Simulation summary

transition-state theory on r2SCAN+rVV10 predicts that the reaction O-H* + SbBr3 → O-SbBr2* + HBr (first ligand exchange) on hydroxylated (101) surface of α-cristobalite SiO$_2$, 4.9 OH nm⁻², all single silanols (1.63 nm² supercell) (remark: this method missed its lab check on barriers; a higher saddle may lie on the way; the products lie above the transition state) has a log10 k (s⁻¹) for barrier crossing from the adsorbed state, 300 °C of 6.5 and a log10 k (s⁻¹) for barrier crossing from the adsorbed state, 400 °C of 7.4.